Calculated properties

Q: What does HISS give for Cu3Ni2 [Immm] (+1% (100) biaxial strain) (remark: doubtful: the cells may be in different spin or electronic states, so their differences needn't come from the stated change)?
A: The density of states within about 0.2 eV of the Fermi level is 0.242 states/eV per atom, the spin polarisation near the Fermi level is -15.80 %, the largest spin moment on one atom is 0.976 μB and the energy relative to the unstrained cell is 38.70 meV/atom.

Q: What does r2SCAN+rVV10 give for Se4Te2W2Zr [P3m1]?
A: The density of states within about 0.2 eV of the Fermi level is 0.385 states/eV per atom.

Task: estimate the DFT-LDA result for AgAl2S4 [P-42m].
Answer: density of states within about 0.2 eV of the Fermi level 0.535 states/eV per atom, shear modulus (Hill average) 16.87 GPa, Young's modulus (Hill average) 45.46 GPa, elastic constant C11 68.70 GPa, elastic constant C12 55.38 GPa and elastic constant C13 33.26 GPa

Task: estimate the MS-B86bl result for AuCNb2 [P6_3/mmc] (+3% (11-20) biaxial strain).
Answer: density of states within about 0.2 eV of the Fermi level 0.526 states/eV per atom

Q: What does r²SCAN give for Ni2CuIn5 [Imm2] (at 8 GPa)?
A: The density of states within about 0.2 eV of the Fermi level is 0.383 states/eV per atom.

Task: estimate the GGA-PBEsol result for CrRh6Ru [P4/mmm].
Answer: density of states within about 0.2 eV of the Fermi level 1.127 states/eV per atom, spin polarisation near the Fermi level 12.42 %, shear modulus (Hill average) 180.6 GPa, Young's modulus (Hill average) 447.0 GPa, elastic constant C11 465.2 GPa and elastic constant C12 196.9 GPa

Q: What does r²SCAN give for In4Ti5 [I4/mmm] (shear strain of +2.25% between the [100] and [001] directions)?
A: The density of states within about 0.2 eV of the Fermi level is 0.633 states/eV per atom, the energy relative to the unstrained cell is 2.275 meV/atom and the shear stress is 1.683 GPa.

Q: What does HSEsol+SOC give for MgHfPtZn [P42/mmc] (+3.6% biaxial strain in the (001) plane, other dimensions held)?
A: The density of states within about 0.2 eV of the Fermi level is 0.316 states/eV per atom, the energy relative to the unstrained cell is 38.39 meV/atom and the mean in-plane stress, positive in tension is 9.525 GPa.

Task: estimate the DFT-LDA result for Au2CdGa2La [P-3m1].
Answer: density of states within about 0.2 eV of the Fermi level 0.517 states/eV per atom

Task: estimate the HLE17 result for C2Si2U3 [I4/mmm].
Answer: density of states within about 0.2 eV of the Fermi level 1.349 states/eV per atom, spin polarisation near the Fermi level 79.71 % and largest spin moment on one atom 2.794 μB

Task: estimate the r²SCAN result for Ag9Cu [P4/m].
Answer: density of states within about 0.2 eV of the Fermi level 0.261 states/eV per atom

Q: What does r2SCAN+rVV10 give for FeGe2Lu [Cmcm]?
A: The density of states within about 0.2 eV of the Fermi level is 0.754 states/eV per atom.